Calculations on a (110)-oriented surface of Al₂CuCo (space group P4/mmm) (10.2 Å thick) with PBE yield a mean distance to the nearest neighbour of 2.471 Å, a distance between the film's outermost nuclei of 8.317 Å and a shortest distance between two atoms of 2.392 Å.
Calculations on the (110) surface of RbBr (space group Pm-3m) (16.8 Å film) with LDA yield a mean distance to the nearest neighbour of 3.420 Å, a distance between the film's outermost nuclei of 14.05 Å and a shortest distance between two atoms of 3.394 Å.
Calculations on the (110) surface of ZnO (space group F-43m) (9.7 Å film) with r²SCAN yield a mean distance to the nearest neighbour of 1.927 Å, a distance between the film's outermost nuclei of 8.084 Å and a shortest distance between two atoms of 1.858 Å.
With PBEsol, we obtain for Al₈C₄SO₃ (space group R3m) a mean distance to the nearest neighbour of 1.938 Å and a lattice constant a of 6.534 Å.